First-principles data

zinc telluride in F-43m, cubic, molybdenum interstitial, defect formation energy minimized over growth conditions / r2SCAN+rVV10 with HSE06 band edges / formation energy with Fermi level in mid gap 4.03 eV
ordered ZnSnAs0.5P1.5 in C2, monoclinic, zinc vacancy / DD-RSH-CAM / transition level above valence band (+2/+1) 0.50 eV / transition level below conduction band (+2/+1) 0.96 eV
S4Y2Zn (110) surface in Pnma, orthorhombic, terminated by 2 S over ZnS2 / r2SCAN / surface energy 0.78 J/m²
Ca2MnWO6 in P21/c, (001) surface, ending in half a plane of Ca over O, O, O, MnW, O, O, O, 2 Ca and O, from the bulk band edges / r2SCAN+U / ionization energy 3.28 eV
Cd0.75Pd0.25Se in P6_3mc, hexagonal, chemically disordered alloy / r2SCAN+rVV10 (remark: The cell didn't keep the structure that is given, since its atoms moved up to 1.1 Å from their sites and it was strained by 6%, so its values are those of a distorted form) / formation energy -0.49 eV per atom
CuAu-I ordered In0.5Ga0.5As, complex of an indium vacancy and indium-site tin, chemically ordered alloy / r2SCAN (remark: Sn_In–v_In can rearrange into a lower defect) / lowest energy found relative to the nearest pair (charge -2, 5.87 Å apart) 0.21 eV / lowest energy found relative to the nearest pair (charge -2, 5.92 Å apart) 0.20 eV
AgBaCuSb2 (100) surface in P4/nmm, tetragonal, terminated by AgBaCuSb2 over AgBaCuSb2 / r2SCAN+rVV10 / outer atoms move out from slab middle (Ba) -0.03 Å / outer atoms move out from slab middle (Cu) -0.16 Å / outer atoms move out from slab middle (Ag) -0.30 Å / outer atoms move out from slab middle (Sb) 0.14 Å
Ni2O5Zn (100) surface in C2/m, monoclinic, terminated by Zn over O / r2SCAN / surface energy 1.04 J/m²
Ba3In4O9 in R32, (01-12) surface, ending in half a plane of BaO over O, from the bulk band edges / HSE06 / ionization energy 5.03 eV
AsPd5Tl (100) surface in P4/mmm, tetragonal, terminated by half a layer of Pd2Tl over Pd3As / r2SCAN / surface energy 1.28 J/m²
WSeS in P-3m1, F on S's site, in the growth that favours it most / r2SCAN+rVV10 with HSE06 band edges / formation energy with Fermi level in mid gap 1.96 eV
bixbyite indium oxide, complex of indium-site molybdenum and oxygen-site fluorine / HSE06 (remark: shallow levels aren't counted) / highest stable charge 4 e / lowest stable charge 2 e